{"compound": "Na1 O3 Sb1", "space_group": "No. 63", "method": "r2SCAN", "formation enthalpy [eV per atom]": -1.74}
{"compound": "B6 Cr1 La1 V1", "space_group": "No. 44", "method": "r2SCAN", "formation enthalpy [eV per atom]": -0.60}
{"compound": "Ga2 Se6 Tl1 V1", "space_group": "No. 1", "method": "r2SCAN+rVV10", "formation enthalpy [eV per atom]": -0.62}
{"compound": "Pt1 Sr2", "space_group": "No. 225", "method": "PBEsol", "formation enthalpy [eV per atom]": -0.61}